crystal & symmetry & case & functional & Seebeck coefficient α for a doping density of 1e+18/cm³ at 600 K [μV K⁻¹] & Seebeck coefficient α for a doping density of 1e+19/cm³ at 600 K [μV K⁻¹] & Seebeck coefficient α for a doping density of 1e+20/cm³ at 600 K [μV K⁻¹] & Seebeck coefficient α for a doping density of 1e+21/cm³ at 600 K [μV K⁻¹] \\
\hline
Na$_4$SnO$_3$ & Cc & p-type carriers & r2SCAN+SOC & 708 & 510 & 314 & 128 \\